First-principles data

Crystal & System & Method & Remark & C_Q(¹⁷O) [MHz] \\
\hline
amorphous InGaZnO$_{4}$ quenched at 270 K/ps & O atom (bonded to 1 In, 1 Ga and 1 Zn; 3.43 Å from the defect) at an O vacancy holding one H (charge +1; as H on metal; the missing O was bonded to 1 In, 1 Ga and 2 Zn; nearest metals Ga at 1.9 Å, Zn at 2.0 Å, In at 2.1 Å, Zn at 2.6 Å and Ga at 3.5 Å) & HSE06 on r²SCAN geometries & such values missed their lab check; a learned potential made the glass & 5.79 \\